Task: estimate the the RPA on formation and cohesion (on PBE's orbitals) result for hexagonal YHSe [P6̄m2].
Answer: RPA formation energy -1.64 eV/atom and RPA cohesive energy 4.54 eV/atom

Q: What does r²SCAN give for orthorhombic KSrMn₂O₅ [Pmc2₁]?
A: The calculated density is 4.62 g/cm3, the formation energy ΔEcp relative to the most competing phases is 124 meV per atom and the cohesive energy is 4.82 eV/atom.

Q: What does GGA-PBE give for rhombohedral GaCrSe₂ [R3̄m]?
A: The heat of formation is -0.39 eV/atom.

Q: What does r²SCAN+rVV10 give for tetragonal K₅CoO₂Se [P4/mmm]?
A: The magnetic moment per atom is 0.00 μB per atom.

Task: estimate the r²SCAN result for Zr3Ni4Sb4 [P-43m].
Answer: calculated density 7.44 g/cm3 and cohesive energy 4.88 eV/atom

Q: What does HSE give for monoclinic ordered Rb₀.₅Na₀.₅CuO₂ [P2₁/m]?
A: The calculated direct gap Eg^dir is 3.07 eV.

Task: estimate the r²SCAN+U result for monoclinic AgNiF₄ [P2/m].
Answer: heat of formation -1.76 eV/atom

Q: What does HSE give for ScAlN2 [R-3m]?
A: The calculated energy gap is 1.92 eV.

Q: What does r²SCAN give for Li3IrO4 [Cmmm]?
A: The heat of formation is -1.65 eV/atom.

Q: What does r²SCAN+U give for monoclinic TlFeF₄ [P2₁/m]?
A: The magnetic moment per atom is 0.00 μB per atom.

Task: estimate the r²SCAN result for sulvanite Cu3NbSe4 [P-43m].
Answer: magnetic moment per atom 0.00 μB per atom

Q: What does r²SCAN give for rhombohedral Mn₂Ni₂Ga [R3̄m]?
A: The bulk modulus K is 141 GPa.